First-principles data

[LAK on r2SCAN geometries] amorphous Ga-Zn-O with Ga:Zn = 5:1, O atom (bonded to 1 Ga and 2 Zn at 1.78 to 1.97 Å), pristine, quenched model 6 (remark: such values missed their lab check; a learned potential made the glass): electric quadrupole coupling constant C_Q of the O-17 nucleus = 4.71 MHz
[transition-state theory on HSE06-D3(BJ)//r2SCAN+rVV10 with a ωB97M-V cluster correction] SiO2(101) (α-cristobalite, 4.9 single silanols/nm²), reaction O-SiMeCl2* + NH3 → O-SiMeCl(NH2)* + HCl (co-reactant's ligand exchange; following O-H* + SiMeCl3 → O-SiMeCl2* + HCl; the grafted Si is bonded to one O of the surface), cell area 1.63 nm² (remark: r2SCAN+rVV10 missed its lab check on barriers; the products lie above the transition state; this method's largest rise lies between other states): log10 of the reaction rate per free site (s⁻¹) from the gas phase at 1 Torr and 100 °C = -1.7, log10 of the reaction rate per free site (s⁻¹) from the gas phase at 1 Torr and 200 °C = -1.1, log10 of the reaction rate per free site (s⁻¹) from the gas phase at 1 Torr and 300 °C = -0.8, log10 of the reaction rate per free site (s⁻¹) from the gas phase at 1 Torr and 400 °C = -0.6, log_10 k(100 °C) for barrier crossing by the adsorbed reactant (k in s⁻¹) = 0.3, log_10 k(200 °C) for barrier crossing by the adsorbed reactant (k in s⁻¹) = 2.4